Calculated properties

Task: estimate the r2SCAN result for Pd8AsS2 (C2/m).
Answer: unscreened plasma energy of free electrons 3.06 eV, least unscreened plasma energy over polarisations 2.29 eV, sunlight absorbed by an opaque piece 45 %, daylight through a 10 nm film 30 %, width of hyperbolic range 0.00 eV and mean interband ε2 from 800 to 2500 nm 36

Q: What does r2SCAN give for La6N5 (C2/m)?
A: The bulk modulus is 92 GPa.

Task: estimate the r²SCAN+rVV10 result for YSe2 (Immm).
Answer: electrons per atom (filled shells, Y 4d) 1.8, electrons per atom (filled shells, Se 4p) 4.5 and band centre from the valence band top (filled shells, Se 4p) -2.55 eV

Task: estimate the r2SCAN result for Y4Ni2AlGe4 (C2/m).
Answer: states at the Fermi level 0.32 per eV per atom